At the Stillinger-Weber (force field) level, ordered HgS0.25Te0.75 (space group P-4m2, No. 115) (remark: without LO-TO splitting) shows a highest optical phonon frequency at Γ of 324 cm^-1.